DFT (PBE) predicts that Li9VAs4 in Cmm2 has a formation energy per atom of -0.6 eV per atom.